Computed values

| Crystal | Symmetry | System | Theory | Remark | Result |
|---|---|---|---|---|---|
| a free-standing (0001) film of 6 cation layers cut from wurtzite (P63mc) AlN | - | 2×2 cell, with 2 × (NH2⁻ added on the positive face and H⁺ added on the negative face) per 33 Å² cell | r2SCAN+rVV10 | not checked against measurements | average Bader charge on the cations of cation plane 1, counting from the surface with positive polarization charge 2.41 e; average Bader charge on the cations of cation plane 2, counting from the surface with positive polarization charge 2.42 e; average Bader charge on the cations of cation plane 3, counting from the surface with positive polarization charge 2.42 e; average Bader charge on the cations of cation plane 4, counting from the surface with positive polarization charge 2.42 e; average Bader charge on the cations of cation plane 5, counting from the surface with positive polarization charge 2.42 e; average Bader charge on the cations of cation plane 6, counting from the surface with positive polarization charge 2.42 e |
| ordered In0.125Al0.875N | #8 | substitutional B on the Al site, ordered alloy, Wyckoff position 4b coordinated by 4 N atoms at 1.89 Å on average, with B and Al chemical potentials of -2.55 and -3.06 eV referenced to the pure elements | r2SCAN with HSE06 band edges | an unsure finite-size correction; not checked against measurements | formation energy (charge +4, Fermi level at VBM) 1.84 eV |